Calculated properties

compound & case & theory & remark & ¹¹⁵In NMR quadrupolar coupling parameter C_Q [MHz] \\
\hline
a-InGaZnO$_4$ model prepared by cooling at 3 K/ps & In atom (bonded to 6 O at 2.12 to 2.26 Å), quenched structure 1, no defects & r2SCAN with semicore states & such values missed their lab check, which had only other elements; a learned potential made the glass & -145 \\